At the a collision-limit estimate on ωB97M-V//PBE0-D3(BJ) level, the gas-phase reaction Zr(MeCp)(OtBu)3 → Zr(MeCp)(OtBu)2 + OtBu (remark: not checked against measurements) shows a log10 of the upper-bound first-order rate constant (s⁻¹) in the high-pressure limit at 200 °C of -30.2, a log10 of the upper-bound first-order rate constant (s⁻¹) in the high-pressure limit at 300 °C of -21.3 and a log10 of the upper-bound first-order rate constant (s⁻¹) in the high-pressure limit at 400 °C of -15.1.
At the a collision-limit estimate on PBE0-D3(BJ) level, the gas-phase reaction Ti(NMe2)(OH)3 → Ti(OH)3 + NMe2 (remark: not checked against measurements) shows a log10 of the upper-bound first-order rate constant (s⁻¹) in the high-pressure limit at 200 °C of -12.0, a log10 of the upper-bound first-order rate constant (s⁻¹) in the high-pressure limit at 300 °C of -6.6 and a log10 of the upper-bound first-order rate constant (s⁻¹) in the high-pressure limit at 400 °C of -2.8.
At the a collision-limit estimate on PBE0-D3(BJ) level, the gas-phase reaction Sn(OSiMe3)4 → Sn(OSiMe3)3 + OSiMe3 (remark: not checked against measurements) shows a log10 of the upper-bound first-order rate constant (s⁻¹) in the high-pressure limit at 200 °C of -22.3, a log10 of the upper-bound first-order rate constant (s⁻¹) in the high-pressure limit at 300 °C of -14.8 and a log10 of the upper-bound first-order rate constant (s⁻¹) in the high-pressure limit at 400 °C of -9.6.
According to a collision-limit estimate on r2SCAN-D4//PBE0-D3(BJ), the gas-phase reaction WCl → W + Cl (remark: not checked against measurements; a ground state's spin is unsure) has a log10 of the upper-bound first-order rate constant (s⁻¹) in the high-pressure limit at 200 °C of -30.7, a log10 of the upper-bound first-order rate constant (s⁻¹) in the high-pressure limit at 300 °C of -22.8 and a log10 of the upper-bound first-order rate constant (s⁻¹) in the high-pressure limit at 400 °C of -17.3.
At the a collision-limit estimate on ωB97M(2)//PBE0-D3(BJ) level, the gas-phase reaction AuMe3(C2H4) → AuMe3 + C2H4 (remark: not checked against measurements) shows a log10 of the upper-bound first-order rate constant (s⁻¹) in the high-pressure limit at 200 °C of 9.8, a log10 of the upper-bound first-order rate constant (s⁻¹) in the high-pressure limit at 300 °C of 11.3 and a log10 of the upper-bound first-order rate constant (s⁻¹) in the high-pressure limit at 400 °C of 12.4.
According to a collision-limit estimate on ωB97M(2)//PBE0-D3(BJ), the gas-phase reaction MoCl(OH)4 → Mo(OH)4 + Cl (remark: not checked against measurements) has a log10 of the upper-bound first-order rate constant (s⁻¹) in the high-pressure limit at 200 °C of -18.2, a log10 of the upper-bound first-order rate constant (s⁻¹) in the high-pressure limit at 300 °C of -12.0 and a log10 of the upper-bound first-order rate constant (s⁻¹) in the high-pressure limit at 400 °C of -7.6.
At the a collision-limit estimate on ωB97M(2)//PBE0-D3(BJ) level, the gas-phase reaction IrF2 → IrF + F (remark: not checked against measurements; spin-orbit coupling is treated only roughly) shows a log10 of the upper-bound first-order rate constant (s⁻¹) in the high-pressure limit at 200 °C of -37.8, a log10 of the upper-bound first-order rate constant (s⁻¹) in the high-pressure limit at 300 °C of -28.3 and a log10 of the upper-bound first-order rate constant (s⁻¹) in the high-pressure limit at 400 °C of -21.6.
At the a collision-limit estimate on ωB97M-V//PBE0-D3(BJ) level, the gas-phase reaction TiCl3(OtBu) → TiCl2(OtBu) + Cl (remark: not checked against measurements) shows a log10 of the upper-bound first-order rate constant (s⁻¹) in the high-pressure limit at 200 °C of -23.5, a log10 of the upper-bound first-order rate constant (s⁻¹) in the high-pressure limit at 300 °C of -16.4 and a log10 of the upper-bound first-order rate constant (s⁻¹) in the high-pressure limit at 400 °C of -11.4.
According to a collision-limit estimate on r2SCAN-D4//PBE0-D3(BJ), the gas-phase reaction TiCl2(OH)2 → TiCl2(OH) + OH (remark: not checked against measurements) has a log10 of the upper-bound first-order rate constant (s⁻¹) in the high-pressure limit at 200 °C of -31.3, a log10 of the upper-bound first-order rate constant (s⁻¹) in the high-pressure limit at 300 °C of -22.8 and a log10 of the upper-bound first-order rate constant (s⁻¹) in the high-pressure limit at 400 °C of -16.8.
According to a collision-limit estimate on PBE0-D3(BJ), the gas-phase reaction GeF(OH)3 → GeF(OH)2 + OH (remark: not checked against measurements) has a log10 of the upper-bound first-order rate constant (s⁻¹) in the high-pressure limit at 200 °C of -28.4, a log10 of the upper-bound first-order rate constant (s⁻¹) in the high-pressure limit at 300 °C of -20.3 and a log10 of the upper-bound first-order rate constant (s⁻¹) in the high-pressure limit at 400 °C of -14.7.
At the a collision-limit estimate on CCSD(T)//PBE0-D3(BJ) level, the gas-phase reaction BH3(OH2) → BH3 + H2O (remark: not checked against measurements) shows a log10 of the upper-bound first-order rate constant (s⁻¹) in the high-pressure limit at 200 °C of 11.5, a log10 of the upper-bound first-order rate constant (s⁻¹) in the high-pressure limit at 300 °C of 12.4 and a log10 of the upper-bound first-order rate constant (s⁻¹) in the high-pressure limit at 400 °C of 12.9.
According to a collision-limit estimate on PBE0-D3(BJ), the gas-phase reaction Al(NMe2)2(OiPr) → Al(NMe2)2 + OiPr (remark: not checked against measurements) has a log10 of the upper-bound first-order rate constant (s⁻¹) in the high-pressure limit at 200 °C of -30.9, a log10 of the upper-bound first-order rate constant (s⁻¹) in the high-pressure limit at 300 °C of -22.0 and a log10 of the upper-bound first-order rate constant (s⁻¹) in the high-pressure limit at 400 °C of -15.7.
At the a collision-limit estimate on ωB97M(2)//PBE0-D3(BJ) level, the gas-phase reaction InCl2(OAc) → InCl2 + OAc (remark: not checked against measurements) shows a log10 of the upper-bound first-order rate constant (s⁻¹) in the high-pressure limit at 200 °C of -24.8, a log10 of the upper-bound first-order rate constant (s⁻¹) in the high-pressure limit at 300 °C of -17.0 and a log10 of the upper-bound first-order rate constant (s⁻¹) in the high-pressure limit at 400 °C of -11.6.
According to a collision-limit estimate on ωB97M(2)//PBE0-D3(BJ), the gas-phase reaction RhCp(C2H4)2 → RhCp(C2H4) + C2H4 (remark: not checked against measurements) has a log10 of the upper-bound first-order rate constant (s⁻¹) in the high-pressure limit at 200 °C of -1.8, a log10 of the upper-bound first-order rate constant (s⁻¹) in the high-pressure limit at 300 °C of 1.7 and a log10 of the upper-bound first-order rate constant (s⁻¹) in the high-pressure limit at 400 °C of 4.1.
At the a collision-limit estimate on ωB97M(2)//PBE0-D3(BJ) level, the gas-phase reaction BiH2Me → BiH2 + Me (remark: not checked against measurements) shows a log10 of the upper-bound first-order rate constant (s⁻¹) in the high-pressure limit at 200 °C of -5.5, a log10 of the upper-bound first-order rate constant (s⁻¹) in the high-pressure limit at 300 °C of -1.5 and a log10 of the upper-bound first-order rate constant (s⁻¹) in the high-pressure limit at 400 °C of 1.3.
At the a collision-limit estimate on PBE0-D3(BJ) level, the gas-phase reaction ZrEt4 → ZrEt3 + Et (remark: not checked against measurements) shows a log10 of the upper-bound first-order rate constant (s⁻¹) in the high-pressure limit at 200 °C of -11.0, a log10 of the upper-bound first-order rate constant (s⁻¹) in the high-pressure limit at 300 °C of -5.6 and a log10 of the upper-bound first-order rate constant (s⁻¹) in the high-pressure limit at 400 °C of -1.9.
According to a collision-limit estimate on ωB97M-V//PBE0-D3(BJ), the gas-phase reaction GaCpMe2 → GaCpMe + Me (remark: not checked against measurements) has a log10 of the upper-bound first-order rate constant (s⁻¹) in the high-pressure limit at 200 °C of -15.1, a log10 of the upper-bound first-order rate constant (s⁻¹) in the high-pressure limit at 300 °C of -9.3 and a log10 of the upper-bound first-order rate constant (s⁻¹) in the high-pressure limit at 400 °C of -5.1.
At the a collision-limit estimate on ωB97M-V//PBE0-D3(BJ) level, the gas-phase reaction GaCl3(CO) → GaCl3 + CO (remark: not checked against measurements; at the collision or kT/h limit) shows a log10 of the upper-bound first-order rate constant (s⁻¹) in the high-pressure limit at 200 °C of 13.0.
According to a collision-limit estimate on ωB97M(2)//PBE0-D3(BJ), the gas-phase reaction Ru(Me-amd)3 → Ru(Me-amd)2 + Me-amd (Me-amd: N,N'-dimethylacetamidinato) (remark: not checked against measurements) has a log10 of the upper-bound first-order rate constant (s⁻¹) in the high-pressure limit at 200 °C of -11.8, a log10 of the upper-bound first-order rate constant (s⁻¹) in the high-pressure limit at 300 °C of -6.1 and a log10 of the upper-bound first-order rate constant (s⁻¹) in the high-pressure limit at 400 °C of -2.0.
At the a collision-limit estimate on r2SCAN-D4//PBE0-D3(BJ) level, the gas-phase reaction SbMe2Et → SbMe2 + Et (remark: not checked against measurements) shows a log10 of the upper-bound first-order rate constant (s⁻¹) in the high-pressure limit at 200 °C of -3.8, a log10 of the upper-bound first-order rate constant (s⁻¹) in the high-pressure limit at 300 °C of 0.2 and a log10 of the upper-bound first-order rate constant (s⁻¹) in the high-pressure limit at 400 °C of 3.0.
According to a collision-limit estimate on CCSD(T)//PBE0-D3(BJ), the gas-phase reaction InMe2(StBu) → InMe2 + StBu (remark: not checked against measurements) has a log10 of the upper-bound first-order rate constant (s⁻¹) in the high-pressure limit at 200 °C of -15.4, a log10 of the upper-bound first-order rate constant (s⁻¹) in the high-pressure limit at 300 °C of -9.3 and a log10 of the upper-bound first-order rate constant (s⁻¹) in the high-pressure limit at 400 °C of -5.0.
At the a collision-limit estimate on ωB97M-V//PBE0-D3(BJ) level, the gas-phase reaction SnH3(NMe2) → SnH3 + NMe2 (remark: not checked against measurements) shows a log10 of the upper-bound first-order rate constant (s⁻¹) in the high-pressure limit at 200 °C of -8.8, a log10 of the upper-bound first-order rate constant (s⁻¹) in the high-pressure limit at 300 °C of -4.1 and a log10 of the upper-bound first-order rate constant (s⁻¹) in the high-pressure limit at 400 °C of -0.8.
According to a collision-limit estimate on PBE0-D3(BJ), the gas-phase reaction PdBr → Pd + Br (remark: not checked against measurements) has a log10 of the upper-bound first-order rate constant (s⁻¹) in the high-pressure limit at 200 °C of -13.2, a log10 of the upper-bound first-order rate constant (s⁻¹) in the high-pressure limit at 300 °C of -8.5 and a log10 of the upper-bound first-order rate constant (s⁻¹) in the high-pressure limit at 400 °C of -5.2.
At the a collision-limit estimate on CCSD(T)//PBE0-D3(BJ) level, the gas-phase reaction InH2(OMe) → InH(OMe) + H (remark: not checked against measurements) shows a log10 of the upper-bound first-order rate constant (s⁻¹) in the high-pressure limit at 200 °C of -15.2, a log10 of the upper-bound first-order rate constant (s⁻¹) in the high-pressure limit at 300 °C of -9.6 and a log10 of the upper-bound first-order rate constant (s⁻¹) in the high-pressure limit at 400 °C of -5.6.